Computed values

SiH2F2 adsorbed on Mo(110) by optB88-vdW//rev-vdW-DF2 (remark: the same calculation in rev-vdW-DF2 missed its lab check on binding energies; some starts fell apart, so it may be short-lived) → adsorption Gibbs free energy ΔG_ads(T, p) at T = 200 °C and p = 10 Pa, harmonic approximation -0.76 eV, adsorption Gibbs free energy ΔG_ads(T, p) at T = 300 °C and p = 10 Pa, harmonic approximation -0.51 eV, adsorption Gibbs free energy ΔG_ads(T, p) at T = 400 °C and p = 10 Pa, harmonic approximation -0.26 eV
CH3NCH2* on the Mo/N-terminated β-Mo2N(001) surface by RPBE//rev-vdW-DF2 (remark: the same calculation in rev-vdW-DF2 missed its lab check on binding energies) → adsorption Gibbs free energy ΔG_ads(T, p) at T = 200 °C and p = 10 Pa, harmonic approximation 0.05 eV, adsorption Gibbs free energy ΔG_ads(T, p) at T = 300 °C and p = 10 Pa, harmonic approximation 0.33 eV, adsorption Gibbs free energy ΔG_ads(T, p) at T = 400 °C and p = 10 Pa, harmonic approximation 0.60 eV
SiH4 adsorbed on Si-terminated CoSi2(111) by r²SCAN+rVV10//rev-vdW-DF2 (remark: the same calculation in rev-vdW-DF2 missed its lab check on binding energies; an adsorbed state has a lower form, perhaps behind a barrier) → adsorption Gibbs free energy ΔG_ads(T, p) at T = 200 °C and p = 10 Pa, harmonic approximation 0.72 eV, adsorption Gibbs free energy ΔG_ads(T, p) at T = 300 °C and p = 10 Pa, harmonic approximation 0.90 eV, adsorption Gibbs free energy ΔG_ads(T, p) at T = 400 °C and p = 10 Pa, harmonic approximation 1.08 eV
atomic F adsorbate/Ru(0001) system by r²SCAN+rVV10//rev-vdW-DF2 (remark: the same calculation in rev-vdW-DF2 missed its lab check on binding energies) → adsorption Gibbs free energy ΔG_ads(T, p) at T = 200 °C and p = 10 Pa, harmonic approximation -3.23 eV, adsorption Gibbs free energy ΔG_ads(T, p) at T = 300 °C and p = 10 Pa, harmonic approximation -3.03 eV, adsorption Gibbs free energy ΔG_ads(T, p) at T = 400 °C and p = 10 Pa, harmonic approximation -2.82 eV
TiBr4 adsorbed on N/Ti-terminated TiN(100) by optB88-vdW//rev-vdW-DF2 (remark: the same calculation in rev-vdW-DF2 missed its lab check on binding energies) → adsorption Gibbs free energy ΔG_ads(T, p) at T = 200 °C and p = 10 Pa, harmonic approximation -2.51 eV, adsorption Gibbs free energy ΔG_ads(T, p) at T = 300 °C and p = 10 Pa, harmonic approximation -2.23 eV, adsorption Gibbs free energy ΔG_ads(T, p) at T = 400 °C and p = 10 Pa, harmonic approximation -1.95 eV
AlH3 on Al/Ni-terminated NiAl(110) by rev-vdW-DF2 (remark: this method missed its lab check on binding energies) → adsorption Gibbs free energy ΔG_ads(T, p) at T = 200 °C and p = 10 Pa, harmonic approximation -0.89 eV, adsorption Gibbs free energy ΔG_ads(T, p) at T = 300 °C and p = 10 Pa, harmonic approximation -0.64 eV, adsorption Gibbs free energy ΔG_ads(T, p) at T = 400 °C and p = 10 Pa, harmonic approximation -0.40 eV
SiClI3 on Ni/Si-terminated NiSi(111) by optB88-vdW//rev-vdW-DF2 (remark: the same calculation in rev-vdW-DF2 missed its lab check on binding energies) → adsorption Gibbs free energy ΔG_ads(T, p) at T = 200 °C and p = 10 Pa, harmonic approximation 0.49 eV, adsorption Gibbs free energy ΔG_ads(T, p) at T = 300 °C and p = 10 Pa, harmonic approximation 0.76 eV, adsorption Gibbs free energy ΔG_ads(T, p) at T = 400 °C and p = 10 Pa, harmonic approximation 1.02 eV
CH2CO on Si-terminated RhSi(011) in the MnP structure, indexed with b < a < c by optB88-vdW//rev-vdW-DF2 (remark: the same calculation in rev-vdW-DF2 missed its lab check on binding energies) → adsorption Gibbs free energy ΔG_ads(T, p) at T = 200 °C and p = 10 Pa, harmonic approximation -0.22 eV, adsorption Gibbs free energy ΔG_ads(T, p) at T = 300 °C and p = 10 Pa, harmonic approximation 0.06 eV, adsorption Gibbs free energy ΔG_ads(T, p) at T = 400 °C and p = 10 Pa, harmonic approximation 0.34 eV
CH3CH2CHCH2 adsorbed on the Rh(211) surface by RPBE//rev-vdW-DF2 (remark: the same calculation in rev-vdW-DF2 missed its lab check on binding energies) → adsorption Gibbs free energy ΔG_ads(T, p) at T = 200 °C and p = 10 Pa, harmonic approximation 0.60 eV, adsorption Gibbs free energy ΔG_ads(T, p) at T = 300 °C and p = 10 Pa, harmonic approximation 0.87 eV, adsorption Gibbs free energy ΔG_ads(T, p) at T = 400 °C and p = 10 Pa, harmonic approximation 1.14 eV
CF4 adsorbed on the Ir(211) surface by optB88-vdW//rev-vdW-DF2 (remark: the same calculation in rev-vdW-DF2 missed its lab check on binding energies) → adsorption Gibbs free energy ΔG_ads(T, p) at T = 200 °C and p = 10 Pa, harmonic approximation 0.78 eV, adsorption Gibbs free energy ΔG_ads(T, p) at T = 300 °C and p = 10 Pa, harmonic approximation 0.99 eV, adsorption Gibbs free energy ΔG_ads(T, p) at T = 400 °C and p = 10 Pa, harmonic approximation 1.18 eV
Si2H6* on the Ni-terminated δ-Ni2Si(100) surface (axes b < a < c) by r²SCAN+rVV10//rev-vdW-DF2 (remark: the same calculation in rev-vdW-DF2 missed its lab check on binding energies) → adsorption Gibbs free energy ΔG_ads(T, p) at T = 200 °C and p = 10 Pa, harmonic approximation -2.16 eV, adsorption Gibbs free energy ΔG_ads(T, p) at T = 300 °C and p = 10 Pa, harmonic approximation -1.88 eV, adsorption Gibbs free energy ΔG_ads(T, p) at T = 400 °C and p = 10 Pa, harmonic approximation -1.60 eV
HI adsorbed on the Co(0001) surface by rev-vdW-DF2 (remark: this method missed its lab check on binding energies) → adsorption Gibbs free energy ΔG_ads(T, p) at T = 200 °C and p = 10 Pa, harmonic approximation 0.47 eV, adsorption Gibbs free energy ΔG_ads(T, p) at T = 300 °C and p = 10 Pa, harmonic approximation 0.68 eV, adsorption Gibbs free energy ΔG_ads(T, p) at T = 400 °C and p = 10 Pa, harmonic approximation 0.90 eV
CH2NH adsorbed on Si/Ti-terminated C54-TiSi2(131) (axes a < b < c) by rev-vdW-DF2 (remark: this method missed its lab check on binding energies) → adsorption Gibbs free energy ΔG_ads(T, p) at T = 200 °C and p = 10 Pa, harmonic approximation -0.87 eV, adsorption Gibbs free energy ΔG_ads(T, p) at T = 300 °C and p = 10 Pa, harmonic approximation -0.60 eV, adsorption Gibbs free energy ΔG_ads(T, p) at T = 400 °C and p = 10 Pa, harmonic approximation -0.32 eV
AlHF2* on Al-terminated Al3Ta(110) by r²SCAN+rVV10//rev-vdW-DF2 (remark: the same calculation in rev-vdW-DF2 missed its lab check on binding energies) → adsorption Gibbs free energy ΔG_ads(T, p) at T = 200 °C and p = 10 Pa, harmonic approximation -1.08 eV, adsorption Gibbs free energy ΔG_ads(T, p) at T = 300 °C and p = 10 Pa, harmonic approximation -0.82 eV, adsorption Gibbs free energy ΔG_ads(T, p) at T = 400 °C and p = 10 Pa, harmonic approximation -0.55 eV
Al(CH2CHCH2)(C2H5)2 on Al/Ir-terminated IrAl(110) by RPBE//rev-vdW-DF2 (remark: the same calculation in rev-vdW-DF2 missed its lab check on binding energies) → adsorption Gibbs free energy ΔG_ads(T, p) at T = 200 °C and p = 10 Pa, harmonic approximation 0.47 eV, adsorption Gibbs free energy ΔG_ads(T, p) at T = 300 °C and p = 10 Pa, harmonic approximation 0.80 eV, adsorption Gibbs free energy ΔG_ads(T, p) at T = 400 °C and p = 10 Pa, harmonic approximation 1.12 eV
Hf(N(CH3)2)4* on Hf/N-terminated HfN(100) by optB88-vdW//rev-vdW-DF2 (remark: the same calculation in rev-vdW-DF2 missed its lab check on binding energies; the program warned about an electronic state) → adsorption Gibbs free energy ΔG_ads(T, p) at T = 200 °C and p = 10 Pa, harmonic approximation -1.57 eV, adsorption Gibbs free energy ΔG_ads(T, p) at T = 300 °C and p = 10 Pa, harmonic approximation -1.18 eV, adsorption Gibbs free energy ΔG_ads(T, p) at T = 400 °C and p = 10 Pa, harmonic approximation -0.80 eV